Computed values

compound, space group, system, method, H − H(Fm3̄m) [meV/atom]
ScPb2TaO6, P21/c, at 6 GPa, DFT (PBEsol), -26.29